Computed values

Ta2IrAl5 intermetallic (C2/m) | DFT (r2SCAN) | mean bond length between the Ta site and its 12 nearest neighbours: 2.814 angstrom
TaNbIr10 intermetallic (C2/m) | DFT (r2SCAN) | mean bond length between the Ta site and its 12 nearest neighbours: 2.740 angstrom
TaAu6Ag intermetallic (C2/m) | DFT (r2SCAN) | mean bond length between the Ta site and its 12 nearest neighbours: 2.882 angstrom
TaCu5Au4 intermetallic (C2/m) | DFT (r2SCAN) | mean bond length between the Ta site and its 12 nearest neighbours: 2.726 angstrom
TaTiPt10 intermetallic (C2/m) | DFT (r2SCAN) | mean bond length between the Ta site and its 12 nearest neighbours: 2.767 angstrom
TaAl6 (C2/m) | DFT (PBEsol) | mean bond length between the Ta site and its 12 nearest neighbours: 2.826 angstrom